First-principles data

formula & system & method & remark & O-Si bond distance [Å] & length of the O-Ta bond to the adsorbed species [Å] \\
\hline
α-cristobalite SiO2(101) with 4.9 single silanols per nm² & surface O atom (bonded to Si, and to Ta of the adsorbate; 0.3 Å below the adsorbate-free surface's top heavy atom) beside the adsorbed product of the step Ta-O-H* + Hf(NMe2)4 → Ta-O-Hf(NMe2)3* + HNMe2 (earlier: TaCl5 binds at O-H and loses Cl as HCl, then H2O replaces the grafted group's Cl with OH, releasing HCl (four times)), coverage 0.61 per nm² & r2SCAN+rVV10 & the product may have lower forms & 1.60 & 1.95 \\